Computed values

[PBEsol] Ca3Hg2As4 (space group C2/m): density of states N(E) averaged over approximately EF ± 0.2 eV = 0.129 states/eV per atom, Hill shear modulus = 27.43 GPa, Hill-averaged Young's modulus = 69.67 GPa, Poisson's ratio (Voigt–Reuss–Hill average) = 0.270, longitudinal sound speed in the polycrystalline material = 3.642 km/s, aggregate shear-wave velocity VS = 2.045 km/s
[rev-vdW-DF2] LuHI2 (space group P63/mmc), +1.6% uniaxial strain along [11-20]: total energy per atom referenced to zero strain = 1.510 meV per atom, stress along the uniaxial loading direction (positive for tension) = 1.224 GPa
[PBEsol] Co2Mn3Ni7 (space group Pmmm), -1.5% [100] uniaxial strain: density of states N(E) averaged over approximately EF ± 0.4 eV = 1.304 states/eV per atom, degree of spin polarisation around EF = 19.49 %, maximum spin magnetic moment on a single atom = 2.803 μ_B, total energy per atom referenced to zero strain = 1.160 meV per atom, stress along the uniaxial loading direction (positive for tension) = -2.415 GPa
[PET-OMat-S (machine-learned potential)] NbRuSi (space group Pnma): minimum optical phonon frequency ω_min at the Γ point (imaginary modes negative) = 103.1 cm^-1
[MACE-MPA-0 (machine-learned potential)] Al3CNP2Si (space group Pm): bulk modulus B0 = 119 GPa
[PBEsol] L10 VIr (space group P4/mmm): bulk modulus B0 = 302 GPa
[AK13] Ag2CoS4Sn (space group I-4), +0.5% (001) biaxial strain: net magnetization = 0.00 μB per atom
[PET-OMat-S (machine-learned potential)] La2Pt4Al3Si (space group P-4m2): minimum optical phonon frequency ω_min at the Γ point (imaginary modes negative) = 58.67 cm^-1
[SCAN] S4SeSr6Te (space group C2/m), under 2 GPa (remark: doubtful): conduction-band effective mass = 0.40 mₑ
[HSE06] Mg5Y (space group Cmmm): density of states N(E) averaged over approximately EF ± 0.2 eV = 0.457 states/eV per atom
[HSEsol] AuNi2PdSn2 (space group P4/nmm): calculated band-gap energy = 0.00 eV
[r²SCAN] Ta4CoCu3Al4 (space group Amm2), at 10 GPa: cell length a = 7.893 Å, cell parameter along the b axis = 4.932 Å, c-axis lattice parameter = 8.348 Å, density ρ = 11.05 g cm⁻³, nearest-neighbor distance averaged over all atoms = 2.501 Å